Simulation summary

[TM] P4 W1 (C2/c): cell volume per atom = 15.9 Å^3/atom